InGa15N16 (space group I-43m, no. 217) / HSE06 / volume: 12 Å³ per atom
Ni5CuGe3 (space group P6_3/mcm, no. 193) / r2SCAN / volume: 12 Å³ per atom
chalcopyrite copper aluminum ditelluride / r²SCAN+rVV10 / volume: 27 Å³ per atom
Bi16CuZr15O56 (space group P1, no. 1) / r2SCAN / volume: 15 Å³ per atom
Mg8In11Sn8As27 (space group I-4m2, no. 119) / r²SCAN+rVV10 / volume: 28 Å³ per atom
LaPd6Sn (space group Fm-3m) / r2SCAN / volume: 17 Å³ per atom
KLaMg4Zn12N12 (space group P312, no. 149) / r²SCANh / volume: 12 Å³ per atom
Sr2Mg7As6 (space group P-31m, no. 162) / r2SCAN / volume: 24 Å³ per atom
Ba4TiN4 (space group P-1, no. 2) / r²SCANh / volume: 21 Å³ per atom
Ag24CAs7HS31 (space group Cm, no. 8) / r²SCANh / volume: 22 Å³ per atom
Fe3C-type Pt3Si / r2SCAN / volume: 15 Å³ per atom
Zr8C4N4H (space group Imm2, no. 44), non-spin-polarized / r2SCAN / volume: 12 Å³ per atom